crystal, system, method, remark, result
the gas-phase reaction GeMe3(acac) → GeMe2(acac) + Me, acac: acetylacetonato, ωB97M(2)//PBE0-D3(BJ), -, bond-breaking enthalpy at 298 K 248.4 kJ mol⁻¹
gas-phase reaction GeF4(py) → GeF4 + pyridine, py: pyridine, ωB97M(2)//PBE0-D3(BJ), not checked against measurements, bond-breaking enthalpy at 298 K 75.3 kJ mol⁻¹
gas-phase reaction Ru(Me-amd)2(CO)2 → Ru(Me-amd)(CO)2 + Me-amd, "Me-amd: N,N'-dimethylacetamidinato", CCSD(T)//PBE0-D3(BJ), not checked against measurements; the program warned about an electronic state, bond-breaking enthalpy at 298 K 335.3 kJ mol⁻¹
gas-phase reaction SiMe2(NH2)2 → SiMe(NH2)2 + Me, -, ωB97M(2)//PBE0-D3(BJ), -, bond-breaking enthalpy at 298 K 395.3 kJ mol⁻¹
gas-phase reaction Ir(thd)(chd) → Ir(thd) + chd, "chd: 1,3-cyclohexadiene, thd: 2,2,6,6-tetramethyl-3,5-heptanedionato", PBE0-D3(BJ), not checked against measurements, "bond-breaking enthalpy at 298 K 414.8 kJ mol⁻¹; entropy of reaction, ΔS_rxn (T = 298 K, P = 1 bar) 197 J/(mol K)"
gas-phase reaction GeMe3(CF3) → GeMe2(CF3) + Me, -, r2SCAN-D4//PBE0-D3(BJ), -, bond-breaking enthalpy at 298 K 315.7 kJ mol⁻¹
gas-phase reaction CHCl3 → CHCl2 + Cl, -, CCSD(T)//PBE0-D3(BJ), -, bond-breaking enthalpy at 298 K 305.0 kJ mol⁻¹
the gas-phase reaction PH2F → PH2 + F, -, ωB97M(2)//PBE0-D3(BJ), -, bond-breaking enthalpy at 298 K 462.4 kJ mol⁻¹
gas-phase reaction MoCl(OH)4 → MoCl(OH)3 + OH, -, r2SCAN-D4//PBE0-D3(BJ), not checked against measurements, bond-breaking enthalpy at 298 K 325.6 kJ mol⁻¹
gas-phase reaction SbCl3(NH3) → SbCl3 + NH3, -, ωB97M(2)//PBE0-D3(BJ), not checked against measurements, bond-breaking enthalpy at 298 K 38.5 kJ mol⁻¹
gas-phase reaction InH2Et → InHEt + H, -, CCSD(T)//PBE0-D3(BJ), not checked against measurements, bond-breaking enthalpy at 298 K 297.7 kJ mol⁻¹
gas-phase reaction GeMe4 → GeMe3 + Me, -, CCSD(T)//PBE0-D3(BJ), -, bond-breaking enthalpy at 298 K 340.0 kJ mol⁻¹
gas-phase reaction FeCp(SiH3)(CO)2 → FeCp(SiH3)(CO) + CO, -, r2SCAN-D4//PBE0-D3(BJ), this method missed its lab check; a ground state's spin is unsure, bond-breaking enthalpy at 298 K 234.1 kJ mol⁻¹
the gas-phase reaction Rh(hfac)(cod) → Rh(hfac) + cod, "cod: 1,5-cyclooctadiene, hfac: hexafluoroacetylacetonato", PBE0-D3(BJ), not checked against measurements; the functionals disagree widely; a ground state's spin is unsure, "bond-breaking enthalpy at 298 K 372.9 kJ mol⁻¹; entropy of reaction, ΔS_rxn (T = 298 K, P = 1 bar) 232 J/(mol K)"
gas-phase reaction Sn(SiH3)4 → Sn(SiH3)3 + SiH3, -, ωB97M(2)//PBE0-D3(BJ), -, bond-breaking enthalpy at 298 K 271.2 kJ mol⁻¹
gas-phase reaction Si(NMe2)4 → Si(NMe2)3 + NMe2, -, CCSD(T)//PBE0-D3(BJ), not checked against measurements, bond-breaking enthalpy at 298 K 417.8 kJ mol⁻¹